Simulation summary

compound & system & theory & remark & core-level Zr 3d5/2 binding energy (from the vacuum level of the adsorbate-free surface, calibrated to one measured line) [eV] \\
\hline
hydroxylated monoclinic ZrO2(-111), with 4.5 bridging OH per nm² & surface Zr atom (bonded to 6 O, and to N of the adsorbate; 1.2 Å below the adsorbate-free surface's top heavy atom) beside the adsorbed product of the step (O)2Zr(NMe2)2* + H2O → (O)2Zr(NMe2)(OH)* + HNMe2 (earlier: Zr(NMe2)4 binds at O-H and loses NMe2 as HNMe2, then the grafted group loses NMe2 as HNMe2 to another O-H), coverage 0.75 per nm² & HSE06 ΔSCF on r2SCAN+rVV10 geometries & its lab check passed, but had no case like this; its calibration, in a metal, may not carry over; the product may have lower forms; less sure for a transition metal in a compound & 186.13 \\